Computed values

Compound, System, Functional, Remark, "Cu 2p3/2 binding energy (referenced to the Fermi level, calibrated to one measured line) [eV]", ΔEB(Cu 2p3/2) relative to the substrate line [eV]
bare Cu(111), "surface Cu atom (bonded to H and 9 Cu; 0.1 Å below the adsorbate-free surface's top heavy atom; one of 2 alike) beside the adsorbed product of the step SiH3(NiPr2) → SiH3* + NiPr2*, coverage 1.14 per nm²", RPBE ΔSCF on r2SCAN+rVV10 geometries, "its lab check passed, but had no case like this; the product may have lower forms", 932.67, -0.14